Simulation summary

compound & symmetry & method & lowest optically allowed excitonic transition energy [eV] & refractive index n at 589 nm with electron-hole interaction \\
\hline
RbLiWO$_4$ & I$\bar{4}$, no. 82 & HSE06+BSE & 4.015 & 1.711 \\
CaN$_2$Cl$_2$ & C2/m, no. 12 & G0W0+BSE & 8.047 & 1.550 \\